Calculated properties

- Langmuir–Hinshelwood step Si3H8* + I* → SiH3SiH2SiH2* + HI* on the Si-terminated (10-11) plane of hexagonal-phase MoSi2: r2SCAN+rVV10//rev-vdW-DF2 (remark: not checked against measurements; the surface itself rearranges; a bond is so stretched that an adsorbate may be little more than its pieces) reaction energy with each species adsorbed separately 0.44 eV
- 4H-SiC (P63mc) doped with 7.6×10²⁰ cm⁻³ Cd (1.56% of the C sublattice), periodic array of neutral dopants, site beside 4 Si (hexagonal), at the undoped r2SCAN lattice, site symmetry 3m, no spin-orbit coupling: r²SCAN (remark: not checked against measurements) doping-induced energy shift of the lowest sublevel of the split minority-spin conduction band minimum -1.050 eV, spectral weight of the lowest minority-spin CBM-derived level 8 %, shift of the second-lowest minority-spin CBM-derived level upon doping 0.027 eV, minority-spin spectral weight carried by the second-lowest level arising from the splitting of the conduction band minimum (CBM) 17 %, doping-induced shift of the third-lowest level into which the conduction band edge splits, minority spin 0.079 eV, third-lowest split CB-edge level spectral weight, minority spin 63 %
- ferroelectric orthorhombic hafnium(IV) oxide, pair made of F on the O site and an O-site vacancy, charge 0, spin 1/2, on the O site with 3 Hf at a mean 2.10 Å and the O site with 4 Hf at a mean 2.18 Å, about C1 symmetry: PBEsol on HSE06 geometries (remark: the electron may be partly the host's own) net unpaired spin on all fluorine atoms combined 0.05 electrons, net unpaired spin on all hafnium atoms combined 0.68 electrons, net unpaired spin on all oxygen atoms combined 0.27 electrons
- pristine Al(111), ordered monolayer of the phosphonic acid C12H27O3P (R-PO(OH)2 → RPO3* + H2, R = dodecyl), 4.15 molecules per nm², 2 per cell: optB88-vdW on rev-vdW-DF2 geometries (remark: this kind of calculation missed its lab check; such changes were mostly too negative; noisy by about 0.05 eV; a thicker slab binds a little more weakly) work function shift relative to the uncoated surface -1.05 eV
- clean amorphous Al2O3 surface, O atom (in CH3O; bonded to C, and to Al of the surface; accepting an H bond from O) of reacted MeOH (split into CH3O (on Al) and H (on O)), coverage 0.90 per nm²: r2SCAN+rVV10 (remark: one small patch, and a learned potential made the glass; other products may be lower) interatomic distance between bonded O and C atoms 1.42 Å, adsorbate–substrate bond distance d(O–Al) 1.73 Å, H-bond distance as acceptor, measured to the H on the donor O 1.58 Å, z − z(top heavy atom of the adsorbate-free surface) 0.7 Å
- alpha-quartz silicon(IV) oxide (No. 154), pair made of Hf on the Si site and an interstitial Cu atom, charge +2, spin 1/2, about C1 symmetry, nucleus: O with 1 Si at 1.67 Å, 1 Cu at 1.89 Å and 1 Hf at 2.02 Å, 1.89 Å from the atom with the most spin: PBEsol on HSE06 geometries isotropic ¹⁷O HFCC -23.7 MHz, electron–nuclear dipolar coupling constant T for ¹⁷O (A∥ = A_iso + 2T) -15.9 MHz, quadrupolar coupling constant χ of oxygen-17 4.54 MHz, N↑ − N↓ in the atom's Voronoi cell 0.093 electrons
- antipolar o-HfO2 (Pbca) with Sn substituted at 6.25% of the cation sites, clamped to the polar phase's (111) plane at -2% biaxial strain, in its own lowest orientation, one quasi-random Hf30Sn2O64 cell: r2SCAN+rVV10 (remark: not checked against measurements) smallest of the three pseudocubic lattice parameters 4.959 Å, pseudocubic lattice parameter b_pc, with a_pc ≤ b_pc ≤ c_pc 5.013 Å, longest pseudocubic lattice parameter 5.183 Å
- P at the coincidence-site interface formed by Cu(111) and wurtzite-type AlN(000-1) with N termination, one solute atom per 0.72 nm², matched at 13:9 surface cells, rotated by 13.9°, AlN strained by -2.2% and -2.2%: GGA-PBEsol (remark: the same calculation in r2SCAN missed its lab check; an idealized interface, with no sites tried inside the AlN; the cell's two interfaces act on each other across the thin layer; the fracture surfaces are metastable; the conductor would break within itself first) solute-induced change in the work of separation per solute atom in the Rice-Wang model, solute on the Cu side after fracture (negative = embrittling) -1.05 eV